Simulation summary

zinc blende SiSn, -1% uniaxial strain along [111]; revPBE (remark: doubtful: the gap is so narrow that the bands may be inverted); hole conductivity effective mass (directional harmonic mean) 0.041 m₀